α-cristobalite SiO2(101) surface with 4.9 single silanol groups per nm², band of the Si-O stretch of OH bonded to Si (mixed with the motion of the slab's own bonds; the higher in wavenumber of 2 such; 2 modes per cell) at the reacting site after the step O-H* + HfCl4 → O-HfCl3* + HCl, computational cell 1.6 nm² in area | rev-vdW-DF2 (remark: such values missed their lab check in r2SCAN+rVV10; the product may have lower forms) | intensity-weighted band centre (harmonic) 957 cm^-1